Task: estimate the optB88-vdW//rev-vdW-DF2 result for the reaction Al(N(CH3)2)(EtCp)* → Al(EtCp)* + N(CH3)2* on Al-terminated NiAl(100) (remark: this method puts whole depositions too far uphill; an adsorbate's ring lies on the surface, and has nearly left its metal).
Answer: ΔE of reaction with adsorbates at infinite separation 0.15 eV

Task: estimate the r2SCAN+rVV10 result for the reaction O-Ta(NMe2)4* + OH → O-Ta(NMe2)3(OH)* + NMe2 (ligand's substitution by a radical; following O-H* + Ta(NMe2)5 → O-Ta(NMe2)4* + HNMe2; the grafted Ta is bonded to one O of the surface) on alpha-cristobalite SiO2 (101) surface, single silanol coverage 4.9 /nm² (1.63 nm² cell) (remark: not checked against measurements).
Answer: reaction energy after desorption of the gaseous product, relative to the separated reactants -1.75 eV, energy change from separated reactants to products still adsorbed on the surface -2.02 eV and energy cost of desorbing the gaseous product from the surface 0.27 eV

Task: estimate the optB88-vdW//rev-vdW-DF2 result for the reaction Ir(cod)(Cp)* + O* → Ir(Cp)* + cyclo[CH(O)CH2CH2CHCHCH2CH2CH]* on Ir(211) (cod: 1,5-cyclooctadiene) (remark: this method puts whole depositions too far uphill; an adsorbate's ring lies on the surface, and has nearly left its metal).
Answer: ΔE of reaction with adsorbates at infinite separation -0.70 eV

Q: What does r2SCAN+rVV10//rev-vdW-DF2 give for the elementary step CHCHCCHCH* + * → CHCHCCHC* + H* on Rh(100) (remark: not checked against measurements)?
A: The ΔE of reaction with adsorbates at infinite separation is 0.30 eV.